{"compound": "orthorhombic MgIr3", "space_group": "Imm2", "method": "optPBE-vdW", "wavenumber of the lowest-lying optical phonon at the Brillouin zone centre (negative if imaginary) [cm-1]": 111.9}